non-crystalline In-Zn oxide of metal composition In:Zn = 1:1, O atom (bonded to 2 In and 2 Zn at 1.94 to 2.17 Å), pristine, quenched model 6 by r2SCAN meta-GGA (remark: such values missed their lab check; a learned potential made the glass) => ¹⁷O quadrupolar coupling constant C_Q 3.19 MHz, asymmetry parameter of the nuclear quadrupole interaction 0.75
non-crystalline In-Ga oxide of metal composition In:Ga = 1:2, O atom (bonded to 1 In and 2 Ga; 2.52 Å from the defect) at an O vacancy holding one H (charge -1; as H on metal; the missing O was bonded to 1 In and 3 Ga; nearest metals Ga at 1.4 Å, Ga at 2.0 Å, Ga at 2.3 Å, In at 3.1 Å and Ga at 3.3 Å) by LAK on r2SCAN geometries (remark: such values missed their lab check; a learned potential made the glass; metals trap two of the electrons, and in HSE06 such forms are almost never as stable as charge +1) => ¹⁷O quadrupolar coupling constant C_Q 4.65 MHz
non-crystalline Ga-Zn oxide of metal composition Ga:Zn = 2:1, O atom (bonded to 2 Ga; 1.63 Å from the defect) at interstitial H (charge -1; as a hydroxyl; nearest metals Zn at 2.3 Å, Ga at 2.4 Å, Ga at 2.5 Å, Zn at 2.6 Å and Ga at 3.3 Å) by LAK on r2SCAN geometries (remark: such values missed their lab check; a learned potential made the glass; it may ionize in a larger cell; metals trap two of the electrons) => ¹⁷O quadrupolar coupling constant C_Q -3.95 MHz
non-crystalline In-Ga oxide of metal composition In:Ga = 1:1, O atom (bonded to 3 In and 1 Ga; 3.33 Å from the defect) at an O vacancy holding two H (charge +2; as one H on metal and a hydroxyl; the missing O was bonded to 3 In and 1 Ga; nearest metals In at 2.0 Å, In at 2.2 Å, Ga at 2.4 Å, In at 2.8 Å and In at 3.8 Å) by LAK on r2SCAN geometries (remark: such values missed their lab check; a learned potential made the glass) => ¹⁷O quadrupolar coupling constant C_Q -2.18 MHz
non-crystalline In-Ga oxide of metal composition In:Ga = 3:1, O atom (bonded to 3 In; 3.63 Å from the defect) at interstitial H (charge +1; as a hydroxyl; nearest metals In at 2.7 Å, In at 2.7 Å, In at 2.8 Å, In at 2.9 Å and In at 3.0 Å) by LAK on r2SCAN geometries (remark: such values missed their lab check; a learned potential made the glass; includes a lasting rearrangement of the glass) => ¹⁷O quadrupolar coupling constant C_Q 3.57 MHz
non-crystalline In-Ga oxide of metal composition In:Ga = 2:1, O atom (bonded to 3 In and 1 Ga; 3.39 Å from the defect) at an O vacancy (charge +2; the missing O was bonded to 4 In; nearest metals In at 2.1 Å, In at 2.2 Å, In at 2.4 Å, In at 2.7 Å and In at 3.2 Å) by r2SCAN meta-GGA (remark: such values missed their lab check; a learned potential made the glass) => ¹⁷O quadrupolar coupling constant C_Q 1.04 MHz, asymmetry parameter of the nuclear quadrupole interaction 0.40
non-crystalline In–Ga–Zn oxide with [In]:[Ga]:[Zn] = 1:4:1, O atom (bonded to 1 In and 2 Ga; 3.78 Å from the defect) at an O vacancy (charge +2; the missing O was bonded to 3 Ga; nearest metals Ga at 2.4 Å, Ga at 2.8 Å, Ga at 2.9 Å, Ga at 3.2 Å and Ga at 3.3 Å) by HSE06 on r2SCAN geometries (remark: such values missed their lab check; a learned potential made the glass; includes a lasting rearrangement of the glass) => ¹⁷O quadrupolar coupling constant C_Q 4.46 MHz
non-crystalline In–Ga–Zn oxide with [In]:[Ga]:[Zn] = 2:1:3, O atom (bonded to 2 In and 2 Zn; to 3 In and 1 Zn without the defect; 3.51 Å from the defect) at interstitial H (charge -1; as a hydroxyl; nearest metals Zn at 2.5 Å, Zn at 2.6 Å, In at 2.8 Å, Ga at 3.0 Å and In at 3.2 Å) by r2SCAN meta-GGA (remark: such values missed their lab check; a learned potential made the glass; it may ionize in a larger cell; metals trap two of the electrons, and in HSE06 such forms are almost never as stable as charge +1; includes a lasting rearrangement of the glass) => ¹⁷O quadrupolar coupling constant C_Q -2.34 MHz, asymmetry parameter of the nuclear quadrupole interaction 0.72
non-crystalline In–Ga–Zn oxide with [In]:[Ga]:[Zn] = 2:1:2, O atom (bonded to 1 In, 1 Ga and 1 Zn; to 1 In, 1 Ga and 2 Zn without the defect; 2.70 Å from the defect) at an O vacancy (charge 0; the missing O was bonded to 1 In, 1 Ga and 1 Zn; nearest metals Ga at 1.7 Å, Zn at 1.8 Å, Zn at 2.6 Å, In at 2.9 Å and Ga at 3.7 Å) by LAK on r2SCAN geometries (remark: such values missed their lab check; a learned potential made the glass; the sign means little, as η is near 1) => ¹⁷O quadrupolar coupling constant C_Q -4.43 MHz
amorphous In-Ga-Zn oxide (In:Ga:Zn = 3:1:1), O atom (bonded to 2 In and 2 Ga; 2.89 Å from the defect) at interstitial H (charge -1; as H on metal; nearest metals In at 1.8 Å, In at 2.2 Å, In at 2.8 Å, Ga at 3.6 Å and In at 3.6 Å) by LAK on r2SCAN geometries (remark: such values missed their lab check; a learned potential made the glass; the structure isn't a minimum in HSE06; usually not the lowest form at this charge; includes a lasting rearrangement of the glass) => ¹⁷O quadrupolar coupling constant C_Q 1.58 MHz
non-crystalline In–Ga–Zn oxide with [In]:[Ga]:[Zn] = 2:3:1, O atom (bonded to 2 Ga and 2 Zn; to 2 Ga and 1 Zn without the defect; 2.54 Å from the defect) at interstitial H (charge -1; as H on metal; nearest metals Ga at 1.5 Å, Ga at 2.5 Å, Ga at 2.7 Å, In at 2.9 Å and In at 3.2 Å) by HSE06 on r2SCAN geometries (remark: such values missed their lab check; a learned potential made the glass; usually not the lowest form at this charge) => ¹⁷O quadrupolar coupling constant C_Q -4.58 MHz
amorphous Ga-Zn oxide (Ga:Zn = 1:5), O atom (bonded to 4 Zn; 3.16 Å from the defect) at an O vacancy holding two H (charge +2; as one H on metal and a hydroxyl; the missing O was bonded to 1 Ga and 3 Zn; nearest metals Ga at 1.8 Å, Zn at 1.9 Å, Zn at 2.5 Å, Ga at 3.2 Å and Zn at 3.2 Å) by LAK on r2SCAN geometries (remark: such values missed their lab check; a learned potential made the glass) => ¹⁷O quadrupolar coupling constant C_Q 1.90 MHz